Calculated properties

At the r2SCAN meta-GGA level, ZrTaGe2 [Immm] (remark: doubtful: it includes the strain energy of another functional's geometry) shows a heat of formation of -0.35 eV/atom. According to r2SCAN meta-GGA, Zr4CdAlC2 [P-6m2] (remark: doubtful: it includes the strain energy of another functional's geometry) has a heat of formation of -0.72 eV/atom.